- orthorhombic Ti₄MgCd in Cmmm: GGA-PBEsol V/N 18 Å³ per atom
- tetragonal MgLa₃Y₂ in P4/mmm, +0.75% uniaxial strain along [110]: MACE-MPA-0 (machine-learned potential) V/N 34 Å³ per atom
- monoclinic Ba₂SrCu₆Ga₃ in C2/m: r²SCAN V/N 22 Å³ per atom
- In2PAs in P3m1, -2.4% biaxial strain in the (0001) plane: OFR2 V/N 26 Å³ per atom